DFT results

When monoclinic Al$_{4}$B$_{2}$As$_{3}$Sb$_{3}$ [Cm, no. 8] is calculated with PET-OMAD-S (machine-learned potential), the E$_{form}$ is 0.0 eV per atom.

We ran r²SCAN on rhombohedral Ga$_{2}$In$_{2}$BAs$_{5}$ [R3m, no. 160] and found that its E$_{form}$ is -0.2 eV per atom.

When La3ScZn4 [P4/mmm] is calculated with GGA-PBEsol, the E$_{form}$ is -0.3 eV per atom.

We ran GGA-PBEsol on RuSnPb7 [P-6] and found that its E$_{form}$ is 0.1 eV per atom.

When tetragonal Zr$_{3}$Se [I$\bar{4}$, no. 82] is calculated with r²SCAN+D3(BJ), the E$_{form}$ is -0.8 eV per atom.

We ran GGA-PBEsol on Ti3Nb3Ge4 [Amm2] and found that its E$_{form}$ is -0.7 eV per atom.

We ran LDA on trigonal Sn$_{2}$Ir$_{2}$Zn [P$\bar{3}$m1, no. 164] (remark: doubtful: it includes the strain energy of another functional's geometry) and found that its E$_{form}$ is -0.2 eV per atom.

When trigonal Ag$_{3}$LaSb$_{2}$ [P$\bar{3}$m1, no. 164] is calculated with GGA-PBEsol, the E$_{form}$ is -0.4 eV per atom.

We ran GGA-PBEsol on trigonal Mo$_{3}$W$_{4}$Nb$_{2}$ [P$\bar{3}$m1, no. 164] and found that its E$_{form}$ is -0.1 eV per atom.

We ran GGA-PBEsol on orthorhombic Os$_{6}$TiTa$_{2}$Mg$_{3}$ [Cmmm, no. 65] and found that its E$_{form}$ is -0.1 eV per atom.

When TaSi6C7 [R3m] is calculated with PBEsol+SOC (remark: doubtful: it includes the strain energy of another functional's geometry), the E$_{form}$ is -0.1 eV per atom.

When TaIrAl [P-62m] is calculated with GGA-PBEsol, the E$_{form}$ is -0.6 eV per atom.

When tetragonal titanium monotelluride [P4/nmm, no. 129] is calculated with r²SCAN+D3(BJ), the E$_{form}$ is -0.8 eV per atom.

We ran GGA-PBEsol on hexagonal WNb$_{2}$CN$_{2}$ [P$\bar{6}$m2, no. 187] and found that its E$_{form}$ is -0.8 eV per atom.

We ran LDA on rhombohedral PdPtSi$_{4}$ [R$\bar{3}$m, no. 166] (remark: doubtful: it includes the strain energy of another functional's geometry) and found that its E$_{form}$ is -0.4 eV per atom.

We ran GGA-PBEsol on orthorhombic La$_{4}$GeP$_{2}$ [Cmcm, no. 63] and found that its E$_{form}$ is -1.2 eV per atom.